DFT results

Compound; Symmetry; Theory; Result
Li4SrN2; I41/amd; r²SCAN shifted to the HSE06 gap; "refractive index at 589 nm (across c) 2.57; refractive index at 589 nm (along c) 2.88"
NiS6Ta2; C2/m; r²SCAN+rVV10; "sunlight absorbed by an opaque piece 67 %; daylight through a 10 nm film 45 %; width of hyperbolic range 0.00 eV; mean interband ε2 from 800 to 2500 nm 5.1"
K2S4Sn; C2/m; r²SCAN+rVV10; volume 28.9 Å³/atom
VPd6Cu5; Cmmm; r2SCAN; "shear modulus 45.7 GPa; Young's modulus 126 GPa; Poisson ratio 0.38; density 10.4 g/cm³; hydrostatic bulk modulus 171 GPa; universal anisotropy index 7.6"
MnNbO3; P-1; r²SCAN+U; bulk modulus 163 GPa
ClGeI; Pnma; r²SCAN+rVV10; calculated least direct gap with spin-orbit coupling 2.67 eV
Mg5Al2; Ibam; r2SCAN; "reflectance (450 nm) 83 %; reflectance (550 nm) 82 %; reflectance (633 nm) 80 %; reflectance (650 nm) 80 %"
V2MoMnB4; Pmm2; r2SCAN; resistivity times mean free path along worst axis 43.1 ×10⁻¹⁶ Ω m²
BaCuGeSi2Sr; Fmmm; r2SCAN; "plasma frequency 1.29 eV; rms Fermi velocity 3.05 ×10⁵ m/s; resistivity times mean free path 97.2 ×10⁻¹⁶ Ω m²; lowest plasma frequency 0.86 eV; highest plasma frequency 1.79 eV; resistivity times mean free path along best axis 52.9 ×10⁻¹⁶ Ω m²"
MgTa4Ir5; P4/mmm; r2SCAN; "mean Bader charge (Mg) 1.60 e; mean Bader charge (Ta) 1.39 e; mean Bader charge (Ir) -1.43 e"
Pd2SeTe2; P2_1/m; r2SCAN; "permittivity at 633 nm (ε1) -10; permittivity at 633 nm (ε2) 19"
Ca2NiPt4Ga3; P-4m2; r2SCAN; "magnetisation 0.013 T; spin polarisation at Fermi level 0.0 %"